Computed values

LC-ωPBE-D3(BJ)/SMD//B3LYP-D4 gives the reaction of H3PO4 with Sn(OH)3–OSn(OH)3 (model compound for SnO2) that cleaves the Sn–O linkage in aqueous solution (3 further explicit waters, etchant at 1 mol/L, a path on which the metal first binds the new group) (remark: this method missed its lab check; in ωB97M-V/SMD it lies below a neighboring minimum, so is no barrier from that side; includes the metal's uptake of water; the metal may hold too few waters; forms with a further bridge, which can be much lower, were left out) a Gibbs energy of the second transition state relative to the separated reactants (2 H transfers, 25 °C) of -49.9 kJ/mol and a Gibbs energy of the third transition state relative to the separated reactants (Sn-O breaks, 25 °C) of -58.4 kJ/mol.

r2SCAN-D4/SMD//B3LYP-D4 predicts that Si nitride Si-N bond cleavage by HF + H3O⁺ (SiF3-NHSiH3 cluster, water as solvent) (3 further explicit waters, etchant at 1 mol/L, its parts already together, associative path) (remark: this method missed its lab check; in ωB97M-V/SMD it lies below a neighboring minimum, so is no barrier from that side) has a Gibbs energy of the second transition state relative to the separated reactants (H transfer, 25 °C) of 12.8 kJ/mol.